Computed values

TiNiB4 (P6/mmm) | DFT-r2SCAN | smallest boron–boron separation d_min 1.75 Å | d_NN(Ni–B) 2.27 Å | d_NN(Ti–B) 2.34 Å
Pd2Pt3B2 (C2/m) | DFT-r2SCAN | resistivity × MFP, worst axis 14.0 ×10⁻¹⁶ Ω m²
AgCd2WO6 (C2/m) | DFT-r2SCAN | electron effective mass m_e* along the b direction 2.7 mₑ | m_e* (3° from [001]) 3.1 mₑ | electron effective mass at 3° from the normal to the bc plane 14 mₑ
MnO(SeO4) (C2/c) | DFT-HSE06 | computed band gap 1.91 eV
NbCoB2 (Pnma) | DFT-r2SCAN | mean atoms-in-molecules (AIM) basin volume for Nb 11.6 Å^3 | mean atoms-in-molecules (AIM) basin volume for Co 10.2 Å^3 | mean atoms-in-molecules (AIM) basin volume for B 8.3 Å^3
Ba20RhRu11O48 (Pm) | DFT-r2SCAN | electronic DOS at the Fermi energy 0.13 per eV per atom
Rb2NiPdCl6 (Fm-3m) | r²SCAN+U | electron effective mass for density of states calculations 0.71 mₑ | effective DOS N_c (T = 300 K) 1.5e+19 cm⁻³ | separation between the lowest conduction band and the next one of the same spin 1.36 eV | separation between the spin-up and spin-down conduction band minima 1.52 eV | hole effective mass 0.95 mₑ | hole density-of-states effective mass 4.3 mₑ
RbNaHgF6 (P312) | r²SCAN shifted to the HSE06 gap | n(0) 1.63 | ε_inf 2.66 | index of refraction at 589 nm 1.72 | optical birefringence (λ → ∞) 0.036 | double refraction for 589 nm light 0.048 | Abbe's number 8.6